First-principles data

Compound  System  Theory  Remark  Result
reaction NiH(tmeda)Cl* + H* → Ni(tmeda)Cl* + H2* on Al-terminated Ni2Al3(10-11)  tmeda: tetramethylethylenediamine  harmonic transition-state theory on RPBE//rev-vdW-DF2  -  log10(kf/s⁻¹) at 200 °C, per site at unit coverages -1.4; log10(kf/s⁻¹) at 300 °C, per site at unit coverages 1.2; log10(kf/s⁻¹) at 400 °C, per site at unit coverages 3.1; log10 of the reverse rate constant in s⁻¹ at 300 °C, per site at unit coverages 2.9
HCl* → Cl* + H* elementary step on the (110) facet of Al3Ta (Al termination, 9.3 C/nm² precoverage)  1.4 nm² cell  harmonic transition-state theory on optB88-vdW//rev-vdW-DF2  the same calculation in rev-vdW-DF2 missed its lab check on clean surfaces' barriers; the surface itself rearranges; an adsorbed state may be short-lived; the layer has a lower arrangement that the search missed; the barrier may be far too high, as the path may not begin at the reactant's lowest pose; the layer rearranges into a higher form than its reference, and a lower one may exist; the search may have missed a lower arrangement of the layer; may include a further rebuilding of the surface  log10 of the rate constant of the forward reaction in s⁻¹ at 200 °C 7.4; log10 of the rate constant of the forward reaction in s⁻¹ at 300 °C 8.2; log10 of the rate constant of the forward reaction in s⁻¹ at 400 °C 8.8
the reaction SiH3CH3* → CH3* + SiH3* on W(110)  -  harmonic transition-state theory on r²SCAN+rVV10//rev-vdW-DF2  the same calculation in rev-vdW-DF2 missed its lab check on barriers; it probably has a faster way to split  log10 of the rate constant of the forward reaction in s⁻¹ at 200 °C 0.7; log10 of the rate constant of the forward reaction in s⁻¹ at 300 °C 2.8; log10 of the rate constant of the forward reaction in s⁻¹ at 400 °C 4.3; log10 of the reverse rate constant in s⁻¹ at 300 °C, per site at unit coverages 2.7; log₁₀ of the surface reaction probability per collision from the gas phase at 300 °C 0.0
reaction Ni(acac)2* → Ni(CH3C(O)CC(CH3)O)(acac)* + H* on Al/Ni-terminated NiAl(110) precovered with 1.2 acac per nm²  1.64 nm² cell, acac: acetylacetonate  harmonic transition-state theory on RPBE//rev-vdW-DF2  the barrier may be far too high, as the path may not begin at the reactant's lowest pose; may be too fast, as any rise to the separated fragments isn't counted; the reactant is unbound in this method, so this means little  log10 of the rate constant of the forward reaction in s⁻¹ at 200 °C -1.4; log10 of the rate constant of the forward reaction in s⁻¹ at 300 °C 1.0; log10 of the rate constant of the forward reaction in s⁻¹ at 400 °C 2.7
Ru(acac)3* → Ru(acac)2* + acac* on Si-precovered Ru(0001) (12.6 Si/nm²)  1.59 nm² cell, acac: acetylacetonate  harmonic transition-state theory on rev-vdW-DF2  this method missed its lab check on clean surfaces' barriers; the surface itself rearranges; an adsorbed state may be short-lived; the layer has a lower arrangement that the search missed; the search may have missed a lower arrangement of the layer; the path may rise further; only an estimate, as no saddle converged; may be too fast, as any rise to the separated fragments isn't counted  log10 of the rate constant of the forward reaction in s⁻¹ at 200 °C 6.1; log10 of the rate constant of the forward reaction in s⁻¹ at 300 °C 7.1; log10 of the rate constant of the forward reaction in s⁻¹ at 400 °C 7.8
SiH3Br* → SiH2Br* + H* on the Si/Ti-terminated C54-TiSi2(131) surface (lattice parameters a < b < c)  -  harmonic transition-state theory on r²SCAN+rVV10//rev-vdW-DF2  the same calculation in rev-vdW-DF2 missed its lab check on barriers; it probably has a faster way to split  log10 of the rate constant of the forward reaction in s⁻¹ at 200 °C 13.0; log10 of the rate constant of the forward reaction in s⁻¹ at 300 °C 13.1; log10 of the rate constant of the forward reaction in s⁻¹ at 400 °C 13.1; log10 of the reverse rate constant in s⁻¹ at 300 °C, per site at unit coverages 10.4; log₁₀ of the surface reaction probability per collision from the gas phase at 300 °C 0.0
reaction HfH(cyclo[CCHCHCHCH])Cp(NH)Cl* → HfH(cyclo[CCHCHCHCH])CpCl* + NH* on Hf/N-terminated HfN(100)  -  harmonic transition-state theory on optB88-vdW//rev-vdW-DF2  the same calculation in rev-vdW-DF2 missed its lab check on barriers; the barrier may be too low, as DFT didn't follow the whole path  log10 of the rate constant of the forward reaction in s⁻¹ at 200 °C -9.1; log10 of the rate constant of the forward reaction in s⁻¹ at 300 °C -5.3; log10 of the rate constant of the forward reaction in s⁻¹ at 400 °C -2.6; log10 of the reverse rate constant in s⁻¹ at 300 °C, per site at unit coverages 6.1
reaction AlH(CH3)2* → Al(CH3)2* + H* on Al-terminated RuAl(100) precovered with 1.9 tmm per nm²  1.07 nm² cell, tmm: trimethylenemethane  harmonic transition-state theory on optB88-vdW//rev-vdW-DF2  the same calculation in rev-vdW-DF2 missed its lab check on clean surfaces' barriers  log10 of the rate constant of the forward reaction in s⁻¹ at 200 °C -1.9; log10 of the rate constant of the forward reaction in s⁻¹ at 300 °C 0.9; log10 of the rate constant of the forward reaction in s⁻¹ at 400 °C 2.8; log10 of the reverse rate constant in s⁻¹ at 300 °C, per site at unit coverages 7.0; log10 of the unblocked reaction probability per gas-surface encounter at 300 °C (no blocking by the layer) -1.0
H scission step SiHOC(CF3)(CHC(CF3)(O))* → SiOC(CF3)(CHC(CF3)(O))* + H* on the (100) facet of Rh  -  harmonic transition-state theory on optB88-vdW//rev-vdW-DF2  the same calculation in rev-vdW-DF2 missed its lab check on barriers; further bonds break past the saddle  log10 of the rate constant of the forward reaction in s⁻¹ at 200 °C 8.5; log10 of the rate constant of the forward reaction in s⁻¹ at 300 °C 9.3; log10 of the rate constant of the forward reaction in s⁻¹ at 400 °C 9.9; log10 of the reverse rate constant in s⁻¹ at 300 °C, per site at unit coverages 6.3
the reaction Al(acac)(CH3)2* → Al(CH3)2* + acac* on Mo(321)  acac: acetylacetonate  harmonic transition-state theory on optB88-vdW//rev-vdW-DF2  the same calculation in rev-vdW-DF2 missed its lab check on barriers  log10 of the rate constant of the forward reaction in s⁻¹ at 200 °C 12.1; log10 of the rate constant of the forward reaction in s⁻¹ at 300 °C 12.2; log10 of the rate constant of the forward reaction in s⁻¹ at 400 °C 12.3; log10 of the reverse rate constant in s⁻¹ at 300 °C, per site at unit coverages 11.6
ring opening of adsorbed cyclo[C(CH)CHCHCHCH] to CHCHCHCHCCH* on Ir(100)  -  harmonic transition-state theory on r²SCAN+rVV10//rev-vdW-DF2  the same calculation in rev-vdW-DF2 missed its lab check on barriers  log10 of the rate constant of the forward reaction in s⁻¹ at 200 °C 5.0; log10 of the rate constant of the forward reaction in s⁻¹ at 300 °C 6.5; log10 of the rate constant of the forward reaction in s⁻¹ at 400 °C 7.5; log10 of the reverse rate constant in s⁻¹ at 300 °C 2.2
the reaction Ni(tmeda)(CH3)Cl* + H* → Ni(tmeda)Cl* + CH4* on Ni(111)  tmeda: tetramethylethylenediamine  harmonic transition-state theory on rev-vdW-DF2  this method missed its lab check on barriers; only an estimate, as no saddle converged; further bonds break past the saddle  log10(kf/s⁻¹) at 200 °C, per site at unit coverages 6.6; log10(kf/s⁻¹) at 300 °C, per site at unit coverages 7.8; log10(kf/s⁻¹) at 400 °C, per site at unit coverages 8.6; log10 of the reverse rate constant in s⁻¹ at 300 °C, per site at unit coverages -1.6
CH4* → CH3* + H* step on Al-terminated D0₂₃-ZrAl3(110)  -  harmonic transition-state theory on rev-vdW-DF2  this method missed its lab check on barriers  log10 of the rate constant of the forward reaction in s⁻¹ at 200 °C -2.5; log10 of the rate constant of the forward reaction in s⁻¹ at 300 °C -0.2; log10 of the rate constant of the forward reaction in s⁻¹ at 400 °C 1.4; log10 of the reverse rate constant in s⁻¹ at 300 °C, per site at unit coverages 2.1; log₁₀ of the surface reaction probability per collision from the gas phase at 300 °C -11.5
reaction TaCp(CO)4* + H* → Ta(CO)4* + CpH* on N-terminated ε-TaN(10-11)  -  harmonic transition-state theory on optB88-vdW//rev-vdW-DF2  the same calculation in rev-vdW-DF2 missed its lab check on barriers; only an estimate, as no saddle converged  log10(kf/s⁻¹) at 200 °C, per site at unit coverages 5.2; log10(kf/s⁻¹) at 300 °C, per site at unit coverages 6.8; log10(kf/s⁻¹) at 400 °C, per site at unit coverages 8.0; log10 of the reverse rate constant in s⁻¹ at 300 °C, per site at unit coverages -3.1
the reaction Ti(CH3)Cl3* → TiCl3* + CH3* on Al-terminated Al3Ti(110) precovered with 17.1 Al per nm²  1.4 nm² cell  harmonic transition-state theory on optB88-vdW//rev-vdW-DF2  the same calculation in rev-vdW-DF2 missed its lab check on clean surfaces' barriers; the path may rise further; only an estimate, as no saddle converged; may be too fast, as any rise to the separated fragments isn't counted  log10 of the rate constant of the forward reaction in s⁻¹ at 200 °C 10.4; log10 of the rate constant of the forward reaction in s⁻¹ at 300 °C 10.7; log10 of the rate constant of the forward reaction in s⁻¹ at 400 °C 10.9; log₁₀ of the surface reaction probability per collision from the gas phase at 300 °C -0.5
the reaction cyclo[CH2CH2CH2CH2CH]* → cyclo[CH2CH2CH2CHCH]* + H* on Cu(111)  -  harmonic transition-state theory on optB88-vdW//rev-vdW-DF2  the same calculation in rev-vdW-DF2 missed its lab check on barriers  log10 of the rate constant of the forward reaction in s⁻¹ at 200 °C 7.4; log10 of the rate constant of the forward reaction in s⁻¹ at 300 °C 8.4; log10 of the rate constant of the forward reaction in s⁻¹ at 400 °C 9.1; log10 of the reverse rate constant in s⁻¹ at 300 °C, per site at unit coverages 6.1
reaction cyclo[CH(SiH3)CHCHCHCH]* → cyclo[CH(SiH2)CHCHCHCH]* + H* on Ni/Si-terminated NiSi(010) (axes b < a < c)  -  harmonic transition-state theory on r²SCAN+rVV10//rev-vdW-DF2  the same calculation in rev-vdW-DF2 missed its lab check on barriers  log10 of the rate constant of the forward reaction in s⁻¹ at 200 °C 12.2; log10 of the rate constant of the forward reaction in s⁻¹ at 300 °C 12.3; log10 of the rate constant of the forward reaction in s⁻¹ at 400 °C 12.5; log10 of the reverse rate constant in s⁻¹ at 300 °C, per site at unit coverages 7.9; log₁₀ of the surface reaction probability per collision from the gas phase at 300 °C 0.0
reaction RhF6* → RhF5* + F* on Si-terminated MnP-type RhSi(011) (axes b < a < c) precovered with 10.1 F per nm²  1.58 nm² cell  harmonic transition-state theory on r²SCAN+rVV10//rev-vdW-DF2  the same calculation in rev-vdW-DF2 missed its lab check on clean surfaces' barriers; the surface itself rearranges; it may split as it lands; the layer has a lower arrangement that the search missed; the saddle has no imaginary mode on a rigid slab; a structure isn't fully relaxed; the layer rearranges into a higher form than its reference, and a lower one may exist; may include a further rebuilding of the surface; may be too fast, as any rise to the separated fragments isn't counted  log10 of the rate constant of the forward reaction in s⁻¹ at 200 °C 12.8; log10 of the rate constant of the forward reaction in s⁻¹ at 300 °C 12.9; log10 of the rate constant of the forward reaction in s⁻¹ at 400 °C 13.0
the reaction cyclo[CCH2CH2CHCHCH2CH2CH]* → cyclo[CCH2CHCHCHCH2CH2CH]* + H* on Al/Cu-terminated θ-CuAl2(101)  -  harmonic transition-state theory on rev-vdW-DF2  this method missed its lab check on barriers  log10 of the rate constant of the forward reaction in s⁻¹ at 200 °C 3.9; log10 of the rate constant of the forward reaction in s⁻¹ at 300 °C 5.3; log10 of the rate constant of the forward reaction in s⁻¹ at 400 °C 6.3; log10 of the reverse rate constant in s⁻¹ at 300 °C, per site at unit coverages 5.5
dissociation of MoOBr* into MoBr* and O* on the Si-terminated Mo3Si(110) surface precovered with 17.7 Si atoms/nm²  1.35 nm² cell  harmonic transition-state theory on RPBE//rev-vdW-DF2  the surface itself rearranges; the saddle has no imaginary mode on a rigid slab; the search may have missed a lower arrangement of the layer  log10 of the rate constant of the forward reaction in s⁻¹ at 200 °C 5.4; log10 of the rate constant of the forward reaction in s⁻¹ at 300 °C 6.7; log10 of the rate constant of the forward reaction in s⁻¹ at 400 °C 7.5
the reaction RuO4* → RuO3* + O* on Ru/Si-terminated CsCl-type RuSi(110) precovered with 12.3 O per nm²  0.97 nm² cell  harmonic transition-state theory on rev-vdW-DF2  this method missed its lab check on clean surfaces' barriers; the surface itself rearranges; the layer rearranges into a higher form than its reference, and a lower one may exist; an adsorbed state may be short-lived; the layer has a lower arrangement that the search missed; the barrier may be too high, as the path starts above the reactants' lowest state; the search may have missed a lower arrangement of the layer; may include a further rebuilding of the surface; an earlier saddle may be higher; may be too fast, as any rise to the separated fragments isn't counted  log10 of the rate constant of the forward reaction in s⁻¹ at 200 °C 4.8; log10 of the rate constant of the forward reaction in s⁻¹ at 300 °C 6.2; log10 of the rate constant of the forward reaction in s⁻¹ at 400 °C 7.2